First-principles data

With r²SCAN, we obtain for an O atom (bonded to 4 Zn at 1.97 to 2.07 Å) in amorphous In-Ga-Zn-O (In:Ga:Zn = 1:3:6) (defect-free, quenched sample 7) (remark: such values missed their lab check; a learned potential made the glass) a C_Q(¹⁷O) of 1.97 MHz and a quadrupolar asymmetry parameter η<sub>Q</sub> of 0.87. Calculations on an O atom (bonded to 4 Zn; 3.55 Å from the defect) at an O vacancy (charge 0; the missing O was bonded to 4 Zn; nearest metals Zn at 1.5 Å, Zn at 1.7 Å, Zn at 2.4 Å, Zn at 2.9 Å and Zn at 3.0 Å) in amorphous Ga-Zn mixed oxide with a molar Ga-to-Zn ratio of 1:5 with HSE06 on r2SCAN geometries (remark: such values missed their lab check; a learned potential made the glass; includes a lasting rearrangement of the glass) yield a C_Q(¹⁷O) of -1.83 MHz. With r²SCAN, we obtain for an O atom (bonded to 2 Ga and 1 Zn; 2.92 Å from the defect) at an O vacancy (charge 0; the missing O was bonded to 3 Ga; nearest metals Ga at 1.6 Å, Ga at 1.7 Å, Ga at 2.4 Å, Zn at 3.0 Å and Zn at 3.4 Å) in amorphous Ga-Zn mixed oxide with a molar Ga-to-Zn ratio of 1:1 (remark: such values missed their lab check; a learned potential made the glass; the sign means little, as η is near 1) a C_Q(¹⁷O) of -5.16 MHz and a quadrupolar asymmetry parameter η<sub>Q</sub> of 0.97. With HSE06 on r2SCAN geometries, we obtain for an O atom (bonded to 1 In and 2 Ga; 2.91 Å from the defect) at an O vacancy holding one H (charge +1; as H on metal; the missing O was bonded to 2 In and 2 Ga; nearest metals Ga at 1.6 Å, In at 2.2 Å, In at 2.3 Å, Ga at 2.6 Å and Ga at 3.6 Å) in amorphous In-Ga mixed oxide with a molar In-to-Ga ratio of 1:1 (remark: such values missed their lab check; a learned potential made the glass) a C_Q(¹⁷O) of 6.24 MHz. Calculations on an O atom (bonded to 2 Ga and 1 Zn at 1.81 to 2.02 Å) in amorphous In-Ga-Zn-O (In:Ga:Zn = 3:2:1) (defect-free, quenched sample 4) with r²SCAN (remark: such values missed their lab check; a learned potential made the glass) yield a C_Q(¹⁷O) of 5.40 MHz and a quadrupolar asymmetry parameter η<sub>Q</sub> of 0.14. Calculations on an O atom (bonded to 1 In, 1 Ga and 1 Zn; 3.14 Å from the defect) at interstitial H (charge -1; as a hydroxyl; nearest metals Zn at 2.3 Å, Ga at 2.3 Å, In at 2.5 Å, Ga at 2.8 Å and Ga at 3.0 Å) in amorphous In-Ga-Zn-O (In:Ga:Zn = 1:4:1) with HSE06 on r2SCAN geometries (remark: such values missed their lab check; a learned potential made the glass; metals trap two of the electrons, and in HSE06 such forms are almost never as stable as charge +1; the sign means little, as η is near 1) yield a C_Q(¹⁷O) of -4.40 MHz. Calculations on an O atom (bonded to 2 In and 2 Zn; 3.15 Å from the defect) at an O vacancy holding one H (charge +1; as H on metal; the missing O was bonded to 4 In; nearest metals In at 2.0 Å, In at 2.0 Å, In at 2.3 Å, In at 3.6 Å and In at 3.6 Å) in amorphous In-Ga-Zn oxide (In:Ga:Zn = 5:1:3) with r²SCAN (remark: such values missed their lab check; a learned potential made the glass) yield a C_Q(¹⁷O) of -1.78 MHz and a quadrupolar asymmetry parameter η<sub>Q</sub> of 0.53. With LAK on r2SCAN geometries, we obtain for an O atom (bonded to 1 In and 3 Zn; 3.07 Å from the defect) at an O vacancy with one H 2.9 Å away (charge -1; as H on metal; the missing O was bonded to 4 Zn; the metals nearest to the vacant site are Zn at 1.5 Å, Zn at 1.6 Å, Zn at 1.8 Å, Zn at 2.3 Å and Zn at 3.2 Å) in amorphous In-Zn mixed oxide with a molar In-to-Zn ratio of 1:2 (remark: such values missed their lab check; a learned potential made the glass; it may ionize in a larger cell; metals trap two of the electrons, and in HSE06 such forms are almost never as stable as charge +1) a C_Q(¹⁷O) of -3.06 MHz. Calculations on an O atom (bonded to 3 Ga; 2.70 Å from the defect) (the lower in coupling of 2 such) at interstitial H (charge -1; as H on metal; nearest metals Ga at 1.6 Å, Ga at 2.0 Å, Ga at 2.7 Å, Ga at 2.9 Å and Ga at 2.9 Å) in amorphous Ga2O3 with LAK on r2SCAN geometries (remark: such values missed their lab check; a learned potential made the glass; usually not the lowest form at this charge) yield a C_Q(¹⁷O) of 4.98 MHz. With r²SCAN, we obtain for an O atom (bonded to 3 Ga; 3.12 Å from the defect) at an O vacancy (charge +2; the missing O was bonded to 3 Ga; nearest metals Ga at 2.2 Å, Ga at 2.3 Å, Ga at 2.4 Å, Ga at 2.9 Å and Ga at 3.3 Å) in amorphous Ga-Zn mixed oxide with a molar Ga-to-Zn ratio of 5:1 (remark: such values missed their lab check; a learned potential made the glass) a C_Q(¹⁷O) of 5.35 MHz and a quadrupolar asymmetry parameter η<sub>Q</sub> of 0.47. With r²SCAN, we obtain for an O atom (bonded to 1 Ga and 2 Zn; 2.88 Å from the defect) at an O vacancy holding one H (charge -1; as H on metal; the missing O was bonded to 1 In, 1 Ga and 2 Zn; nearest metals Ga at 1.7 Å, Zn at 1.9 Å, In at 2.1 Å, Zn at 2.2 Å and Zn at 3.4 Å) in melt-quenched amorphous InGaZnO<sub>4</sub> (quench rate 270 K/ps) (remark: such values missed their lab check; a learned potential made the glass; metals trap two of the electrons, and in HSE06 such forms are almost never as stable as charge +1) a C_Q(¹⁷O) of 3.64 MHz and a quadrupolar asymmetry parameter η<sub>Q</sub> of 0.69. With HSE06 on r2SCAN geometries, we obtain for an O atom (bonded to 2 In, 1 Ga and 1 Zn; 3.62 Å from the defect) at interstitial H (charge -1; as a hydroxyl; nearest metals Ga at 2.4 Å, Zn at 2.6 Å, In at 2.8 Å, Ga at 3.0 Å and Ga at 3.1 Å) in amorphous In-Ga-Zn-O (In:Ga:Zn = 2:3:1) (remark: such values missed their lab check; a learned potential made the glass; metals trap two of the electrons, and in HSE06 such forms are almost never as stable as charge +1; includes a lasting rearrangement of the glass) a C_Q(¹⁷O) of 3.67 MHz. Calculations on an O atom (bonded to 1 In and 2 Ga at 1.84 to 2.21 Å) in amorphous In-Ga mixed oxide with a molar In-to-Ga ratio of 1:2 (defect-free, quenched sample 5) with HSE06 on r2SCAN geometries (remark: such values missed their lab check; a learned potential made the glass) yield a C_Q(¹⁷O) of 6.35 MHz. With r²SCAN, we obtain for an O atom (bonded to 3 Ga; 2.79 Å from the defect) at an O vacancy (charge +2; the missing O was bonded to 2 Ga and 1 Zn; nearest metals Ga at 1.9 Å, Ga at 2.2 Å, Zn at 2.5 Å, Ga at 3.4 Å and Ga at 3.5 Å) in amorphous Ga-Zn mixed oxide with a molar Ga-to-Zn ratio of 2:1 (remark: such values missed their lab check; a learned potential made the glass) a C_Q(¹⁷O) of 4.25 MHz and a quadrupolar asymmetry parameter η<sub>Q</sub> of 0.32. Calculations on an O atom (bonded to 4 In; 3.50 Å from the defect) at an O vacancy holding two H (charge +2; as one H on metal and a hydroxyl; the missing O was bonded to 1 In and 2 Zn; nearest metals Zn at 1.9 Å, Zn at 2.0 Å, In at 2.1 Å, In at 3.3 Å and Ga at 3.4 Å) in amorphous In-Ga-Zn-O (In:Ga:Zn = 3:1:2) with HSE06 on r2SCAN geometries (remark: such values missed their lab check; a learned potential made the glass) yield a C_Q(¹⁷O) of 4.71 MHz. With r²SCAN, we obtain for an O atom (bonded to 4 In at 2.12 to 2.30 Å) (the higher in coupling of 2 such) in amorphous In-Ga-Zn-O (In:Ga:Zn = 10:1:1) (defect-free, quenched sample 7) (remark: such values missed their lab check; a learned potential made the glass) a C_Q(¹⁷O) of 1.41 MHz and a quadrupolar asymmetry parameter η<sub>Q</sub> of 0.85.